Computed values

Q: What does r2SCAN+rVV10 give for the etch step (*C)CH3 → *CH + CH2(g) (CH2 leaving; once the site has reacted with 2 H2) on C(100)-(2×1) diamond surface bearing two H per surface dimer, one on each atom (in-plane cell area of 1.01 nm²) (remark: its k-points omit Γ, so the gap may be too wide; may include the relief of strain in an etched pit)?
A: The highest occupied level of the slab (after the step, with any gaseous product gone, relative to vacuum) is -4.56 eV and the lowest unoccupied level of the slab (after the step, with any gaseous product gone, relative to vacuum) is -0.32 eV.

Task: estimate the r2SCAN+rVV10 result for the band of the rock of CH2 bonded to C and Si (mixed with the Si-C stretch of CH2 bonded to C and Si; the lower in wavenumber of 2 such; one mode per cell) at the reacting site after the step O-H* + Si(nPr)Cl3 → O-Si(nPr)Cl2* + HCl on hydroxylated α-Al2O3(0001), with 15.3 bridging OH per nm² (1.4 nm² cell) (remark: the product may have lower forms).
Answer: share of the named motion in the band 32 %

Q: What does RPBE give for a nearest-neighbor Si_Ge–O_i pair in Ge (germanium) (at the experimental lattice constant, q = 0, point group Cs)?
A: The bond length O-Si (at the defect, 64-site cell, one k-point) is 1.629 Å.

Task: estimate the rev-vdW-DF2 result for the band of the rock of CH3 bonded to Pt (6 modes per cell) at the reacting site after the step Pt(MeCp)Me3 → C9H15Pt* + H* (Pt(MeCp)Me3 dissociates at a C-H bond of the ring's methyl) on pristine Ru(0001) (simulation cell of 1.0 nm²) (remark: such values missed their lab check in r2SCAN+rVV10; the product may have lower forms).
Answer: harmonic wavenumber (intensity-weighted mean) 849 cm-1

Task: estimate the r²SCAN result for cleavage fracture on a (111) plane decorated with Sn_Cu substitutional defects in Cu (copper) (Fm-3m, No. 225) (Γ_Sn = 6.03 nm⁻² (1 per 3 primitive 2D cells), cell charge q = 0, cleaved between atomic planes spaced by 2.06 Å).
Answer: rigid separation energy (at a rigid opening of 0.25 Å) 0.166 J/m², rigid separation energy (at a rigid opening of 0.45 Å) 0.429 J/m², rigid separation energy (at a rigid opening of 0.49 Å) 0.486 J/m², rigid separation energy (at a rigid opening of 0.65 Å) 0.705 J/m², rigid separation energy (at a rigid opening of 0.9 Å) 1.014 J/m² and rigid separation energy (at a rigid opening of 1.4 Å) 1.460 J/m²

Q: What does LAK on r2SCAN geometries give for an O atom (bonded to 1 In and 3 Zn; 2.72 Å from the defect) at an O vacancy with one H 2.8 Å away (charge -1; as H on metal; the missing O was bonded to 1 In, 1 Ga and 2 Zn; the metals nearest to the vacant site are Ga at 1.5 Å, In at 1.8 Å, Zn at 2.7 Å, Zn at 2.9 Å and Zn at 3.0 Å) in amorphous mixed oxide of indium, gallium and zinc in the atomic proportions 3:1:2 (remark: such values missed their lab check; a learned potential made the glass; it may ionize in a larger cell; metals trap two of the electrons, and in HSE06 such forms are almost never as stable as charge +1)?
A: The quadrupole coupling C_Q of ¹⁷O is 3.09 MHz.

Task: estimate the binary-encounter-Bethe (BEB) theory on G0W0 levels//ωB97X-D3(BJ) result for gaseous CoCp(CO)(PH3) (name: carbonyl(cyclopentadienyl)(phosphine)cobalt) (remark: not checked against measurements).
Answer: peak total electron-impact ionization cross section 24.4 Å² and electron energy at the peak of the ionization cross section 80 eV

Task: estimate the HSE06 result for Ca on Al's site next to Ca on Al's site in wurtzite AlN (P63mc) (charge +1, spin 3/2, about C1 symmetry, nucleus: Al with 4 N at 1.86 to 1.90 Å, 3.92 Å from the atom with the most spin) (remark: the ground state is unsure; the isotropic part lacks core polarization).
Answer: principal ²⁷Al hyperfine value (smallest in size) -8.81 MHz, principal ²⁷Al hyperfine value (middle in size) -9.51 MHz and principal ²⁷Al hyperfine value (largest in size) -9.70 MHz

Q: What does PBEsol on HSE06 geometries give for Mn_Hf in zircon-type hafnium silicate (charge -1, spin 2, about C2v symmetry, nucleus: O with 1 Si at 1.60 Å and 1 Hf at 2.01 Å, 2.58 Å from the atom with the most spin, mean of 2 alike)?
A: The isotropic ¹⁷O hyperfine coupling a is -3.82 MHz, the axial ¹⁷O hyperfine coupling b (A∥ = a + 2b) is -1.58 MHz, the quadrupole coupling eQVzz/h of ¹⁷O is -3.03 MHz and the net spin on the atom (in its Voronoi cell) is 0.031 electrons.

Task: estimate the LAK on r2SCAN geometries result for an O atom (bonded to 1 In and 2 Ga; 2.91 Å from the defect) at an O vacancy holding two H (charge 0; as two H on metals; the missing O was bonded to 2 In and 2 Ga; nearest metals Ga at 2.2 Å, In at 2.3 Å, In at 2.4 Å, Ga at 2.5 Å and In at 3.4 Å) in amorphous In-Ga-Zn oxide (In:Ga:Zn = 2:3:1) (remark: such values missed their lab check; a learned potential made the glass).
Answer: quadrupole coupling C_Q of ¹⁷O 5.19 MHz

Task: estimate the r2SCAN+rVV10 result for Pt_2/β-Si3N4(10-10) with surface NH2 and NH densities of 4.5 and 4.5 nm⁻², respectively (most stable of the structures adsorbed flat) (remark: may include a change of the surface itself; a lower flat form between the capping groups may have been missed).
Answer: shortest Pt-Pt distance within the cluster 2.37 Å, shortest distance to a surface N atom 2.26 Å, net Bader charge on the cluster -0.24 e, net Hirshfeld spin moment on the cluster 1.9 μB and adhesion energy against the free cluster frozen in this shape (positive if bound) 3.16 eV

Task: estimate the r²SCAN result for an O atom (bonded to 3 Ga; 3.13 Å from the defect) at an O vacancy (charge 0; the missing O was bonded to 1 In and 2 Ga; nearest metals Ga at 1.8 Å, In at 1.8 Å, Ga at 2.6 Å, Ga at 3.3 Å and Ga at 3.3 Å) in amorphous In-Ga-Zn oxide (In:Ga:Zn = 1:4:1) (remark: such values missed their lab check; a learned potential made the glass).
Answer: quadrupole coupling C_Q of ¹⁷O 3.69 MHz and field-gradient asymmetry η 0.66

Q: What does rev-vdW-DF2 give for the reaction Co(tmeda)Cl2* → Co(CH3N(CH2)CH2CH2N(CH3)CH3)Cl2* + H* on Co/Si-terminated CoSi2(110) (tmeda: tetramethylethylenediamine) (remark: this method missed its lab check)?
A: The activation barrier from the adsorbed reactant is 1.19 eV and the energy of the transition state relative to the gas-phase reactant is -1.26 eV.

Task: estimate the r2SCAN+rVV10 result for a Si atom (in SiH; bonded to H, and to 3 Pd of the surface) of the adsorbed product of the step SiH4 → SiH3* + H* on bare Pd(111) surface (adsorbed at an areal density of 0.95/nm²) (remark: the product may have lower forms).
Answer: bond length Si-H 1.48 Å, shortest bond length Si-Pd (to the surface) 2.26 Å, longest bond length Si-Pd (to the surface) 2.32 Å and height above the adsorbate-free surface's top heavy atom 1.6 Å

Task: estimate the GGA-PBEsol result for the band of the O-H stretch of hydrogen-bonded OH bonded to Si (one mode per cell) at the reacting site before the step O-MoOCl3* + H → O-MoOCl2* + HCl (earlier: MoOCl4 binds at O-H and loses Cl as HCl) on α-cristobalite SiO2(101) with 4.9 single silanols per nm² (1.6 nm² cell).
Answer: mean length of the stretching bonds 0.985 Å

Task: estimate the PBEsol on HSE06 geometries result for Ni_Ge in rutile germanium dioxide (P4_2/mnm, No. 136) (charge -1, spin 1/2, about D2h symmetry, nucleus: Ni with 6 O at 1.88 to 2.00 Å, part of the defect and with the most spin) (remark: not checked against measurements).
Answer: quadrupole coupling eQVzz/h of ⁶¹Ni -52.0 MHz

Q: What does ωB97M-V//ωB97X-D3(BJ) give for the pre-reaction complex of the gas-phase protolysis Sc(CH3O)Cl2 + CH3OH → Sc(CH3O)2Cl + HCl (in the singlet electronic state) (remark: not checked against measurements)?
A: The enthalpy at 298 K relative to the separated reactants is -122.1 kJ/mol.

Task: estimate the r2SCAN on r2SCAN+rVV10 geometries result for intact adsorbed MeSH on fluorinated (-111) surface of monoclinic HfO2 with 18.3 F atoms per nm² (adsorbed at an areal density of 0.76/nm²) (remark: the surface is metastable, as it has a lower form; a bond of the surface opens).
Answer: shift of the vacuum level by the adsorbate (relative to the adsorbate-free surface) -0.52 eV

Q: What does PBEsol on r2SCAN geometries give for indium diffusing by the vacancy mechanism in MoP (molybdenum phosphide) (P-6m2, No. 187) (substituting for Mo, as a complex with a vacant Mo site) (remark: the same calculation in r2SCAN missed its lab check; a structure wasn't relaxed in its final electronic state; a saddle isn't fully relaxed)?
A: The activation energy of diffusion at a fixed vacancy concentration is 3.74 eV.

Task: estimate the r²SCAN result for interstitial H in amorphous In-Ga-Zn oxide (In:Ga:Zn = 1:1:2) (162-atom sample no. 4, Fermi level at the conduction band minimum, against ½H2) (remark: a learned potential made the glass; the activation energy is too high, to judge by measurements).
Answer: lowest formation energy plus long-range migration barrier (charge +1) -0.06 eV

Task: estimate the result of a collision-limit estimate on ωB97M(2)//PBE0-D3(BJ) for the gas-phase reaction Mg(SiH3)2 → Mg(SiH3) + SiH3 (remark: not checked against measurements).
Answer: log10 of an upper bound on the high-pressure rate constant in s⁻¹ (400 °C) -1.2

Q: What does TASK on r2SCAN+rVV10 geometries give for a polar tetragonal (P4mm) PbTiO3(001) slab between the (001) faces of two short-circuited platinum electrodes (17 cation planes, PbO-terminated, fcc Pt strained to the film, abrupt single-domain model, with Ba in place of all the outermost cations at the top interface) (remark: not checked against measurements; carriers spilled into the film in r2SCAN+rVV10, so barriers and fields reflect a pinned band edge, not the interface)?
A: The difference between the polarities in the two interfaces' mean electron barrier (polarized up minus down) is -0.79 eV.

Task: estimate the r2SCAN+rVV10 result for one He atom in amorphous Hf2Si2O5N2 (remark: not checked against measurements; a learned potential made the glass; in some cells a structure isn't fully relaxed).
Answer: solution energy at the lowest site (from the free gas, negative if bound, median over 5 cells) -0.01 eV and solution energy at the lowest site with zero-point energy (from the free gas, negative if bound, median over 5 cells) 0.02 eV

Task: estimate the binary-encounter-Bethe (BEB) theory on G0W0 levels//ωB97X-D3(BJ) result for gaseous OsMe3 (name: trimethylosmium) (remark: not checked against measurements).
Answer: total electron-impact ionization cross section at 50 eV 18.3 Å², total electron-impact ionization cross section at 70 eV 18.7 Å², total electron-impact ionization cross section at 100 eV 17.9 Å², total electron-impact ionization cross section at 200 eV 13.8 Å², total electron-impact ionization cross section at 500 eV 7.98 Å² and total electron-impact ionization cross section at 1000 eV 4.80 Å²